TiAlN₂ (I4₁/amd, tetragonal), O trapped at a vacancy of N, oxygen with 3 Al and 3 Ti in its coordination shell by r2SCAN (remark: not checked against measurements) -> binding energy of interstitial oxygen to the vacancy excluding ZPE (positive for attraction) 6.41 eV, binding energy Eb between the vacancy and the O interstitial (zero-point vibrations included, positive if binding is favourable) 6.42 eV